DFT results

amorphous SiO2 with 4.1 Si-CH3 per nm², etch step (*O)3Si(CH3) + HCl(g) → (*O)2SiCl(CH3) + *OH (HCl breaking the Si-O back bond), at the Si that starts bonded to O at 1.61, O at 1.64, O at 1.66 and C at 1.84 Å, whose 1.66 Å bond breaks, 1.45 nm² cell by HSE06-D3(BJ)//r²SCAN+rVV10 with a ωB97M-V cluster correction (remark: not checked against measurements; one patch of a glass that a learned potential made; one site of one small amorphous model) → adsorption energy before reaction (negative if bound) -0.37 eV
H/Si(111) at a coverage of one H on every top-layer Si atom, etch step (*Si)3Si• + CH3F(g) → (*Si)3SiF + CH3(g) (the dangling bond taking F from CH3F), 1.15 nm² cell by r²SCAN+rVV10 (remark: not checked against measurements) → adsorption energy before reaction (negative if bound) -0.15 eV, reaction energy (from the separated reactants to the separated products) -1.04 eV, reaction energy (from the separated reactants to the adsorbed products, before desorption) -1.14 eV, desorption energy of the gaseous product 0.10 eV